With r2SCAN, we obtain for interstitial B in diamond cubic Si (Fd-3m) (charge +1, C3v symmetry, local vibrational mode: the only one) a mode kinetic energy fraction on the defect B of 0.85, a squared amplitude of the normalized mass-weighted eigenvector on a Si atom 2.02 Å from the defect B of 0.10, a squared amplitude of the normalized mass-weighted eigenvector on a Si atom 2.10 Å from the defect B of 0.05 and a vibration angle of the defect's B atom from a ⟨111⟩ direction of 0 deg.
With r2SCAN, we obtain for V<sub>C</sub>-H<sub>i</sub> in 4H-SiC (4H polytype, charge 0, Cs symmetry, local vibrational mode: the 2nd highest of 2) (remark: may lie within the host's longitudinal optical band) a mode kinetic energy fraction on the defect H of 0.79 and an angle between the c axis and the displacement of the defect H atom of 79 deg.
With r2SCAN, we obtain for H<sub>i</sub>-N<sub>i</sub> in wurtzite GaN (P6<sub>3</sub>mc, hexagonal) (charge 0, C1 symmetry, local vibrational mode: the 2nd highest of 8, a bend or wag of H across its bond to N) a mode kinetic energy fraction on the defect H of 0.91, a mode kinetic energy fraction on the defect N of 0.06, a fractional contribution to the kinetic energy of the mode from one nitrogen atom located 1.02 Å from the defect hydrogen of 0.04 and an angle between the c axis and the displacement of the defect H atom of 40 deg.
Calculations on C<sub>Si</sub>-N<sub>O</sub> in alpha-quartz SiO<sub>2</sub> (charge -1, C1 symmetry, local vibrational mode: the 2nd highest of 4, in a phonon gap) with r2SCAN (remark: the structure may be metastable in r2SCAN) yield a fraction of the mode's kinetic energy on a nearby Si atom of 0.03 and an angle between the c axis and the displacement of the defect C atom of 44 deg.
Calculations on Sn<sub>Hf</sub>-H<sub>i</sub> in m-HfO<sub>2</sub> (charge -1, C1 symmetry, local vibrational mode: the 3rd highest of 3) with r2SCAN yield a mode kinetic energy fraction on the defect H of 0.75, a fractional contribution to the kinetic energy of the mode from one oxygen atom located 2.13 Å from the defect hydrogen of 0.10 and a fractional contribution to the kinetic energy of the mode from one oxygen atom located 2.29 Å from the defect hydrogen of 0.08.
With r2SCAN, we obtain for H<sub>i</sub>-H<sub>i</sub> in sapphire (Al<sub>2</sub>O<sub>3</sub>) (charge 0, Ci symmetry, local vibrational mode: the 3rd highest of 5, a hindered rotation of H2, far from harmonic) a proportion of the vibrational mode's kinetic energy carried by one atom of the defect's hydrogen pair of 0.51, a fractional contribution to the mode's kinetic energy from the defect's other hydrogen atom of 0.47 and an angle between the c axis and the displacement of one of the two H atoms in the defect of 1 deg.
Calculations on the C<sub>i</sub> defect in beta-Si<sub>3</sub>N<sub>4</sub> (P6<sub>3</sub>/m, hexagonal) (charge +4, Cs symmetry, local vibrational mode: the 2nd highest of 2) with r2SCAN yield a mode kinetic energy fraction on the defect C of 0.69, a kinetic energy distribution (KED) fraction for the more strongly contributing of 2 N atoms located 1.38 Å from the defect C of 0.12, a fractional contribution to the mode's kinetic energy from the smaller contributor of 2 nitrogen atoms 1.38 Å from the defect's carbon of 0.12, a fractional contribution to the kinetic energy of the mode from one nitrogen atom located 1.33 Å from the defect carbon of 0.02 and an angle between the c axis and the displacement of the defect C atom of 0 deg.
With r2SCAN, we obtain for Be<sub>Ga</sub>-H<sub>i</sub> in β-Ga<sub>2</sub>O<sub>3</sub> (C2/m, monoclinic) (charge 0, at a 4-fold site of Ga, Cs symmetry, local vibrational mode: the 2nd highest of 3, a bend or wag of H across its bond to O) a mode kinetic energy fraction on the defect H of 0.84, a mode kinetic energy fraction on the defect Be of 0.09 and a fractional contribution to the kinetic energy of the mode from one oxygen atom located 0.97 Å from the defect hydrogen of 0.03.
Calculations on B<sub>Mg</sub>-B<sub>Mg</sub> in periclase (MgO) (charge 0, C2 symmetry, local vibrational mode: the highest of 6, shared by the defect's B and B) with r2SCAN (remark: the structure may be metastable in r2SCAN) yield a proportion of the vibrational mode's kinetic energy carried by one atom of the defect's boron pair of 0.48, a fractional contribution to the mode's kinetic energy from the defect's other boron atom of 0.48 and a displacement angle θ relative to ⟨111⟩ (one B of the two in the defect) of 6 deg.
Calculations on Si on Hf's site next to a vacancy of Zr in HfZrO4 (Pc) (polar orthorhombic phase, Hf and Zr in alternate (001) planes, charge -4, C1 symmetry, local vibrational mode: the highest of 4, mainly a stretch of O-Si) with r2SCAN yield a fractional contribution to the kinetic energy of the mode from one oxygen atom located 1.58 Å from the defect silicon of 0.60 and a mode kinetic energy fraction on the defect Si of 0.36.
With r2SCAN, we obtain for Si<sub>As</sub>-H<sub>i</sub> in zincblende GaAs (charge 0, nearly C3v symmetry, local vibrational mode: the 6th highest of 6, shared by the defect's H and Si) a mode kinetic energy fraction on the defect H of 0.40, a squared amplitude of the normalized mass-weighted eigenvector on a Ga atom 1.70 Å from the defect H of 0.14, a mode kinetic energy fraction on the defect Si of 0.13, a squared amplitude of the normalised mass-weighted eigenvector on a nearby As atom (highest value among 3 such atoms) of 0.10, a squared amplitude of the normalized mass-weighted eigenvector on a Ga atom 2.37 Å from the defect Si, largest of 3 such values of 0.04 and a fraction of the mode's kinetic energy on a Ga atom 2.37 Å from the defect's Si atom (2nd largest fraction among 3 such atoms) of 0.03.
With r2SCAN, we obtain for H<sub>i</sub>-O<sub>i</sub> in diamond-cubic Ge (Fd-3m, cubic) (at the measured lattice, charge +1, C2 symmetry, local vibrational mode: the 4th highest of 5) a mode kinetic energy fraction on the defect O of 0.60, a squared amplitude of the normalised mass-weighted eigenvector on a Ge atom 1.90 Å from the defect O, larger of 2 such values of 0.17, a fraction of the mode's kinetic energy on a Ge atom 1.90 Å from the defect's O atom (smaller fraction of 2 such atoms) of 0.17, a mode kinetic energy fraction on the defect H of 0.04 and a vibration angle of the defect's O atom from a ⟨110⟩ direction of 0 deg.